Calculated properties

Compound & Space group & Theory & Bulk modulus B0 [GPa] \\
\hline
SnGe3Pb6 & I-4m2 & PBEsol & 37 \\
CuRu & Amm2 & SevenNet-l3i5 (machine-learned potential) & 205 \\